Mg₂CuSi₂ (No. 12) by r2SCAN -> ε′(633 nm) 9.2, imaginary part of the dielectric function at 633 nm 19
silver gallium telluride (No. 160) by r²SCAN+rVV10 -> nearest-neighbour bond length d(Ga–Te) 2.53 Å, nearest-neighbour bond length d(Ag–Te) 2.69 Å
NbV₂Al (No. 123) by r2SCAN -> ρλ product along the least favorable axis 33.6 ×10⁻¹⁶ Ω m²
Cu₂HfSe₂S (No. 12) by r2SCAN -> CBM effective mass 0.86 m0
CoBr₂·4H₂O (No. 14) by r²SCAN+U+rVV10 -> avg. Bader charge (Co) 1.41 e, avg. Bader charge (O) -1.23 e, avg. Bader charge (H) 0.61 e, avg. Bader charge (Br) -0.68 e
BiIBr₄ (No. 15) by r²SCAN+rVV10 -> hole density-of-states effective mass 1.7 m0, N_V (300 K) 5.5e+19 cm⁻³, valence-band separation E_v1 − E_v2 0.27 eV
Y₂Pt₂In₃ (No. 12) by r2SCAN -> CIELAB lightness L* 78, CIE a* 0.00, CIE b* 6, chroma C* 6
ScWC2 (P63/mmc) by r2SCAN -> volume-specific absorption cross-section σ_abs/V of a small sphere in H₂O (400–700 nm) 10 μm²/μm³, volume-specific absorption cross-section σ_abs/V of a small sphere in H₂O (700–1350 nm) 7.5 μm²/μm³
K₃Ca₂UO₆ (No. 12) by r²SCAN+U -> theoretical band-gap energy 2.84 eV
(HNO₃)(XeF₂) (No. 62) by r²SCAN + SOC -> spin splitting ΔE_VB 0.00 meV, k-linear spin-splitting coefficient of the valence band 0.00 eV Å, conduction-band spin splitting Δ_c 0.00 meV, spin-splitting strength α in the conduction band 0.00 eV Å
CuTiTeO₆ (No. 15) by r²SCAN+U -> avg. spin mag. moment per Cu (own + induced) 1 Bohr magnetons
K₂ZnS₂ (No. 72) by r²SCAN+rVV10 -> effective hole mass parallel to a 2.8 m0, effective hole mass parallel to b 3.1 m0, m_h* (∥ c) 4.6 m0